DFT results

Q: What does DFT (PBEsol) give for Fe4Ir2GaGe in P-4m2, #115?
A: The polycrystalline transverse sound velocity is 2.343 km s⁻¹ and the elastic Debye temperature θ_D is 338.6 K.

Task: estimate the DFT (PBEsol) result for Fe6CoSi7 in P4/mmm, #123.
Answer: polycrystalline transverse sound velocity 3.949 km s⁻¹ and elastic Debye temperature θ_D 606.2 K

Q: What does DFT (PBEsol) give for PbMg5Se6 in C2/m?
A: The polycrystalline transverse sound velocity is 2.692 km s⁻¹ and the elastic Debye temperature θ_D is 319.0 K.

Q: What does DFT (PBEsol) give for AsNO in Cc (on the lattice of PNO)?
A: The polycrystalline transverse sound velocity is 1.969 km s⁻¹ and the elastic Debye temperature θ_D is 283.6 K.

Task: estimate the r2SCAN meta-GGA result for V2MnIr9 in P4/mmm, #123 (remark: not the ground state).
Answer: polycrystalline transverse sound velocity 3.317 km s⁻¹ and elastic Debye temperature θ_D 455.4 K

Task: estimate the SevenNet-0 (machine-learned potential) result for VCrB2 in Cm, #8.
Answer: polycrystalline transverse sound velocity 4.151 km s⁻¹ and elastic Debye temperature θ_D 673.9 K

Task: estimate the DFT (PBEsol) result for UAs2 in P4/nmm, #129.
Answer: polycrystalline transverse sound velocity 2.475 km s⁻¹ and elastic Debye temperature θ_D 300.9 K

Q: What does r2SCAN meta-GGA give for Al6NP4As in P3m1, #156?
A: The polycrystalline transverse sound velocity is 3.717 km s⁻¹ and the elastic Debye temperature θ_D is 464.1 K.